{"compound": "gas-phase dissociative ionization e⁻ + AlF3(PMe3) → AlF3⁺ + PMe3 + 2 e⁻", "method": "B2GP-PLYP-D3(BJ)//ωB97X-D3(BJ)", "remark": "not checked against measurements", "thermodynamic threshold energy at 0 K [eV]": 15.96}
{"compound": "HfF → Hf + F (gas phase)", "method": "CCSD(T)//ωB97X-D3(BJ)", "remark": "not checked against measurements; an atom's spin-orbit lowering may be too small", "bond dissociation energy (BDE) at 0 K [eV]": 6.94}